Ruddlesden-Popper Sr3Mo2O7 by DFT-r2SCAN -> volume 14 Å³/atom
La6Au2N (space group P21/c) by DFT-r2SCAN -> volume 30 Å³/atom
Sc16Co24Ir7As (space group C2/m) by DFT-r2SCAN -> volume 14 Å³/atom
ZnTiTa2O8 (space group P2) by DFT-r2SCAN -> volume 11 Å³/atom